DFT results

SevenNet-0 (machine-learned potential) gives monoclinic Nb2Cu4TlKS8 [Pm, #6] (remark: doubtful: the cell and its end members may not have kept one structure) an alloy formation enthalpy from the Ama2 parent compounds KCu2NbS4 and TlCu2NbS4 of -0.283 meV/atom.